Task: estimate the DFT-PBEsol result for HgAg2SiSeTe3(010) (Cm) (thickness t = 13.1 Å).
Answer: conduction band minimum below the vacuum level 4.67 eV

Q: What does mBEEF give for TaGaO4(010) (Pbcn) (thickness t = 17.4 Å)?
A: The conduction band minimum below the vacuum level is 3.92 eV.

Q: What does DFT-PBEsol give for KRbSe5(010) (Cm) (thickness t = 16.8 Å)?
A: The conduction band minimum below the vacuum level is 3.73 eV.

Task: estimate the r2SCAN+rVV10 result for the (11-20) surface of Ga2PAs (R-3m) (9.8 Å film).
Answer: conduction band minimum below the vacuum level 4.23 eV